[PBE+D3(BJ)] Hg3AsSe3SI in P63mc, #186, freestanding sheet, number of layers: 3: electron effective mass m* = 0.22 m_e
[r2SCAN meta-GGA] LiNa3C2O6 in Cm, #8 (remark: doubtful: the cell isn't fully relaxed): electron effective mass m* = 0.67 m_e